Computed values

O vacancy near the interface of amorphous Al2O3 on bixbyite In2O3(001), 0.0 Å from interface 2 in a-Al2O3, coordinated by 2 Al and 2 In | TASK (remark: one site in one model; the defect moves or rebonds away from this site; includes a wider rearrangement of the stack; not converged with the cell's size; a lower structure may be missing; the same calculation in HSE06 missed its lab check) | ε(+2/0) relative to the valence band maximum of bixbyite In2O3: 2.04 eV